Computed values

| Crystal | Symmetry | Method | Result |
|---|---|---|---|
| Rb2Tl2GeO4 | P21/m | r2SCAN+rVV10 | valence band DOS mass 3.4 m_0; N<sub>v</sub> at 300 K 1.6e+20 cm⁻³; E(VB) − E(VB−1) 0.33 eV |
| CuTaPS<sub>5</sub> | P-1, triclinic | r2SCAN+rVV10 | valence band DOS mass 3.3 m_0; N<sub>v</sub> at 300 K 1.5e+20 cm⁻³; E(VB) − E(VB−1) 0.23 eV |
| KScGe<sub>2</sub>Br<sub>8</sub> | P-1, triclinic | r2SCAN+rVV10 | valence band DOS mass 5.5 m_0; N<sub>v</sub> at 300 K 3.2e+20 cm⁻³; E(VB) − E(VB−1) 0.11 eV |
| PaSbSe<sub>4</sub> | C2/m, monoclinic | r2SCAN+rVV10 | valence band DOS mass 0.68 m_0; N<sub>v</sub> at 300 K 1.4e+19 cm⁻³; E(VB) − E(VB−1) 0.88 eV |
| NaH<sub>2</sub>SeI | Pmma, orthorhombic | r2SCAN+rVV10 | valence band DOS mass 2.0 m_0; N<sub>v</sub> at 300 K 7.1e+19 cm⁻³; E(VB) − E(VB−1) 0.00 eV |
| RbPaOBr<sub>4</sub> | C2/m, monoclinic | r2SCAN+rVV10 | valence band DOS mass 1.9 m_0; N<sub>v</sub> at 300 K 6.7e+19 cm⁻³; E(VB) − E(VB−1) 0.05 eV |
| S5I2O18 | C2/c | r2SCAN+rVV10 | valence band DOS mass 10 m_0; N<sub>v</sub> at 300 K 8.5e+20 cm⁻³; E(VB) − E(VB−1) 0.00 eV |
| Ca<sub>2</sub>CdBr<sub>6</sub> | C2/m, monoclinic | r2SCAN+rVV10 | valence band DOS mass 2.3 m_0; N<sub>v</sub> at 300 K 8.5e+19 cm⁻³; E(VB) − E(VB−1) 0.04 eV |
| zinc phosphorus triselenide | C2/m, monoclinic | r2SCAN+rVV10 | valence band DOS mass 1.3 m_0; N<sub>v</sub> at 300 K 3.8e+19 cm⁻³; E(VB) − E(VB−1) 0.40 eV |
| CuC2NH2Br | P-1 | r2SCAN+rVV10 | valence band DOS mass 6.8 m_0; N<sub>v</sub> at 300 K 4.5e+20 cm⁻³; E(VB) − E(VB−1) 0.00 eV |
| calcium gluconate | C2, monoclinic | r2SCAN+rVV10 | valence band DOS mass 9.6 m_0; N<sub>v</sub> at 300 K 7.4e+20 cm⁻³; E(VB) − E(VB−1) 0.02 eV |
| C<sub>4</sub>H<sub>8</sub>Li<sub>2</sub>O<sub>8</sub> | P-1, triclinic | r2SCAN+rVV10 | valence band DOS mass 9.7 m_0; N<sub>v</sub> at 300 K 7.5e+20 cm⁻³; E(VB) − E(VB−1) 0.09 eV |
| C12H10CdCl2N2O6 | P21/c | r2SCAN+rVV10 | valence band DOS mass 4.7 m_0; N<sub>v</sub> at 300 K 2.5e+20 cm⁻³; E(VB) − E(VB−1) 0.00 eV |
| NdBi<sub>3</sub>O<sub>4</sub>Br<sub>4</sub> | Amm2, orthorhombic | r2SCAN+rVV10 | valence band DOS mass 4.0 m_0; N<sub>v</sub> at 300 K 2e+20 cm⁻³; E(VB) − E(VB−1) 0.08 eV |
| YAlSe<sub>3</sub> | Cmc2<sub>1</sub>, orthorhombic | r2SCAN+rVV10 | valence band DOS mass 1.9 m_0; N<sub>v</sub> at 300 K 6.8e+19 cm⁻³; E(VB) − E(VB−1) 0.00 eV |
| CoClF<sub>2</sub> | P-1, triclinic | r2SCAN+U+rVV10 | valence band DOS mass 6.5 m_0; N<sub>v</sub> at 300 K 4.2e+20 cm⁻³; E(VB) − E(VB−1) in the spin channel of the valence-band maximum 0.45 eV |